Calculations on the reaction HCOO* → CO2* + H* on Rh(100) with RPBE//rev-vdW-DF2 (remark: not checked against measurements) yield a reaction energy (each species adsorbed separately) of 0.28 eV.